Simulation summary

HSE03 gives a two-dimensional crystal of ZrHf₂Se₆ an ionization potential of 5.9 eV. PBE0 gives a neutral O vacancy (next to 3 Mg and 1 Sn) in SnMgO2 (P21/m) (32-atom cell) a computed HOMO-LUMO gap of 1.719 eV. rVV10 gives Sn substituting for Sb in AsSbSe3 (Pnma) (1 in 8) an a of 13.06 Å, a unit-cell parameter b of 3.932 Å, a lattice parameter c of 10.60 Å, a mean dopant–neighbour distance over the 5 closest atoms of 2.987 Å and a per-atom volume change ΔV/V0 of -0.453 %. GGA-PBEsol predicts that a (001)-oriented TiGeO₄ surface (P-42₁m) (11.8 Å thick) has an ionization potential of 5.9 eV. LDA predicts that a N atom occupying an O lattice site (next to 1 Si and 2 Sn) in Sn₃SiO₈ (Cmmm) (1 out of 16) has a total spin magnetic moment of the cell of 1 μ_B and a largest local magnetic moment (spin contribution) of 0.901 μ_B. GGA-PBEsol gives Ca₄As₂Se (P-6m2) (remark: doubtful) a me* of 0.18 mₑ. GGA-PBEsol predicts that the (100) surface of KAlF4 (I-4m2) (14.6 Å film) has a surface energy of 0.2 J m-2. r²SCAN gives the (001) surface of Li4RhH4 (I4/m) (4.1 Å film) (remark: doubtful: it includes the strain energy of another functional's geometry) a surface energy of 0.7 J m-2.